Sc2Cu2Si3 (space group P21/m) by r2SCAN -> DOS within ~0.4 eV of EF 0.270 states/eV per atom
intermetallic WMoRuNi (space group #47) by r2SCAN -> DOS within ~0.4 eV of EF 0.604 states/eV per atom
intermetallic Ti3TaNb2Ru6 (space group #164), neutral Ti-on-Nb antisite, periodic cell with 36 atoms by PBEsol -> DOS within ~0.4 eV of EF 1.034 states/eV per atom
SiC (space group #44) by GFN1-xTB (tight binding) -> DOS within ~0.4 eV of EF 0.216 states/eV per atom
La2CuSi (lanthanum copper silicide) (space group #160), neutral Si self-interstitial, periodic cell with 32 atoms by HSE06 -> DOS within ~0.4 eV of EF 0.556 states/eV per atom
intermetallic NbRh2Cu (space group #123), Ni-for-Cu substitution, sublattice concentration 1/8 by HSE06 -> DOS within ~0.4 eV of EF 0.171 states/eV per atom
intermetallic AgSnBi (space group #216), Ca-for-Ag substitution, sublattice concentration 1/8 by HSE06 -> DOS within ~0.4 eV of EF 0.276 states/eV per atom
TiAl3-type Pd3In (space group I4/mmm), Lu substituting for Pd (site 1 of 2), 4.17% Lu by HSE06 -> DOS within ~0.4 eV of EF 0.265 states/eV per atom
intermetallic WPdNi6 (space group #123), neutral Ni vacancy (next to 8 Ni and 4 Pd), periodic cell with 32 atoms by PBEsol -> DOS within ~0.4 eV of EF 1.102 states/eV per atom, spin polarization near the Fermi level -5.42 %, largest single-site spin moment (m_max) 0.585 μ_B
C15 Co2Ti (space group #227) by SOGGA -> DOS within ~0.4 eV of EF 1.382 states/eV per atom
NiAl2O4 (space group Fd-3m), Mg substituting for Ni, 1 in 4 by r2SCAN-L -> DOS within ~0.4 eV of EF 0.173 states/eV per atom, spin polarization near the Fermi level -100 %, net spin magnetic moment per cell 6 μ_B, largest single-site spin moment (m_max) 1.662 μ_B
intermetallic Mg3Au12In (space group #123), neutral Mg vacancy (site 2 of 2), periodic cell with 32 atoms by r2SCAN -> DOS within ~0.4 eV of EF 0.297 states/eV per atom
BaAu4In6 (space group P-6m2), neutral Au vacancy (8-fold site), 33-atom cell by optB88-vdW -> DOS within ~0.4 eV of EF 0.378 states/eV per atom
Mo2V2S7Se (space group P1), Sb substituting for S (site 1 of 7), 1 in 14 by HSE06+D3(BJ) -> DOS within ~0.4 eV of EF 0.289 states/eV per atom
Y2Cr2CSi2 (space group C2/m) by LDA -> DOS within ~0.4 eV of EF 0.520 states/eV per atom
PtSeTe (space group #11), P-for-Te substitution, with 25% phosphorus by r2SCAN -> DOS within ~0.4 eV of EF 0.235 states/eV per atom